Simulation summary

Q: What does DFT-r2SCAN give for Sr3LaRu2Ta2O12 (P-1, No. 2) (remark: the magnetic order is undecided)?
A: The net spin moment is 0.05 μ_B/atom.

Q: What does DFT-r2SCAN give for Hf4C2O (C2/m)?
A: The net spin moment is 0.00 μ_B/atom.

Task: estimate the DFT-r2SCAN result for Al5C3N (P63/mmc).
Answer: net spin moment 0.00 μ_B/atom

Q: What does DFT-r2SCAN give for Zn2SeS (I-42d, No. 122)?
A: The net spin moment is 0.00 μ_B/atom.

Task: estimate the HSE06+D3 result for ThTi6S14 (R-3, No. 148).
Answer: net spin moment 0.00 μ_B/atom

Q: What does DFT-r2SCAN give for FeCo11 (P-62m, No. 189)?
A: The net spin moment is 1.83 μ_B/atom.

Task: estimate the DFT-r2SCAN result for BaAc2O4 (R-3m, No. 166).
Answer: net spin moment 0.00 μ_B/atom

Task: estimate the DFT-r2SCAN result for MgNi2 (Fd-3m, No. 227).
Answer: net spin moment 0.19 μ_B/atom

Task: estimate the DFT-r2SCAN result for Hf2HgPbN (P3m1).
Answer: net spin moment 0.00 μ_B/atom

Q: What does DFT-r2SCAN give for Pd6AuAl (I41/amd, No. 141)?
A: The net spin moment is 0.00 μ_B/atom.

Q: What does r²SCAN+rVV10 give for Hg5Cd5Te2S8 (Pmc21, No. 26)?
A: The net spin moment is 0.00 μ_B/atom.

Q: What does DFT-r2SCAN give for Mn2Ir3Ga2 (Immm, No. 71)?
A: The net spin moment is 0.00 μ_B/atom.